Calculated properties

Task: estimate the DFT-r2SCAN result for the H interstitial in Gd2MgO6Si (space group P21/c, No. 14).
Answer: H–host binding energy for a single guest atom -3.22 eV, relaxation volume of one H interstitial 4.0 Å^3 and net spin moment change of the simulation cell after inserting one hydrogen atom 1 Bohr magnetons

Q: What does DFT-r2SCAN give for interstitial H in YRu2P2 (space group I4/mmm)?
A: The H–host binding energy for a single guest atom is -0.84 eV, the relaxation volume of one H interstitial is 3.5 Å^3 and the net spin moment change of the simulation cell after inserting one hydrogen atom is 0.00 Bohr magnetons.

Q: What does DFT-r2SCAN give for interstitial H in ScTi2N3 (space group C2/m)?
A: The H–host binding energy for a single guest atom is -2.06 eV, the relaxation volume of one H interstitial is 4.4 Å^3 and the net spin moment change of the simulation cell after inserting one hydrogen atom is 0.00 Bohr magnetons.

Q: What does DFT-r2SCAN give for the H interstitial in InPdSb (space group P42/mmc, No. 131)?
A: The H–host binding energy for a single guest atom is -0.73 eV, the relaxation volume of one H interstitial is 6.3 Å^3 and the net spin moment change of the simulation cell after inserting one hydrogen atom is 0.00 Bohr magnetons.

Task: estimate the DFT-r2SCAN result for the H interstitial in BeCoGeNi (space group F-43m, No. 216).
Answer: H–host binding energy for a single guest atom -1.37 eV, relaxation volume of one H interstitial 3.7 Å^3 and net spin moment change of the simulation cell after inserting one hydrogen atom 0.45 Bohr magnetons

Task: estimate the DFT-r2SCAN result for the H interstitial in orthorhombic IrSi (remark: in a cell of 16 atoms).
Answer: H–host binding energy for a single guest atom -0.58 eV and relaxation volume of one H interstitial 4.8 Å^3

Q: What does DFT-r2SCAN give for interstitial H in Mg5InSb4 (space group P-3m1) (remark: in a cell of 30 atoms)?
A: The H–host binding energy for a single guest atom is -0.67 eV and the relaxation volume of one H interstitial is 12.3 Å^3.

Task: estimate the DFT-r2SCAN result for the H interstitial in Co4TiZr (space group F-43m, No. 216).
Answer: H–host binding energy for a single guest atom -0.15 eV, relaxation volume of one H interstitial 2.8 Å^3, net spin moment change of the simulation cell after inserting one hydrogen atom 0.30 Bohr magnetons and total moment difference M_tot(host) − M_tot(host + one H atom) -0.30 Bohr magnetons

Task: estimate the DFT-r2SCAN result for interstitial H in Y9Mg17 (space group Cmmm) (remark: in a cell of 26 atoms).
Answer: H–host binding energy for a single guest atom 1.23 eV and relaxation volume of one H interstitial 1.4 Å^3

Q: What does DFT-r2SCAN give for the H interstitial in Zn17Zr3 (space group Im-3, No. 204)?
A: The H–host binding energy for a single guest atom is -0.18 eV, the relaxation volume of one H interstitial is 2.5 Å^3 and the net spin moment change of the simulation cell after inserting one hydrogen atom is 0.00 Bohr magnetons.

Task: estimate the DFT-r2SCAN result for interstitial H in Hf4ZrC5 (space group I4/m).
Answer: H–host binding energy for a single guest atom -0.74 eV, relaxation volume of one H interstitial 2.9 Å^3 and net spin moment change of the simulation cell after inserting one hydrogen atom 0.00 Bohr magnetons

Q: What does DFT-r2SCAN give for interstitial H in TaRhGe (space group F-43m) (remark: in a cell of 12 atoms, may include the filling of a band)?
A: The H–host binding energy for a single guest atom is -1.70 eV.

Q: What does DFT-r2SCAN give for the H interstitial in BMo (space group Pnma, No. 62)?
A: The H–host binding energy for a single guest atom is -1.26 eV, the relaxation volume of one H interstitial is 2.6 Å^3 and the net spin moment change of the simulation cell after inserting one hydrogen atom is 0.00 Bohr magnetons.

Q: What does DFT-r2SCAN give for the H interstitial in B2NiZr (space group Cmcm, No. 63)?
A: The H–host binding energy for a single guest atom is -0.91 eV, the relaxation volume of one H interstitial is 2.0 Å^3 and the net spin moment change of the simulation cell after inserting one hydrogen atom is 0.00 Bohr magnetons.

Q: What does DFT-r2SCAN give for the H interstitial in ThCr2Si2-type GdIr2Si2?
A: The H–host binding energy for a single guest atom is -0.65 eV, the relaxation volume of one H interstitial is 2.4 Å^3 and the net spin moment change of the simulation cell after inserting one hydrogen atom is 0.03 Bohr magnetons.

Q: What does DFT-r2SCAN give for the H interstitial in Ni2P (space group Fm-3m, No. 225)?
A: The H–host binding energy for a single guest atom is -1.23 eV, the relaxation volume of one H interstitial is 2.7 Å^3 and the net spin moment change of the simulation cell after inserting one hydrogen atom is 0.00 Bohr magnetons.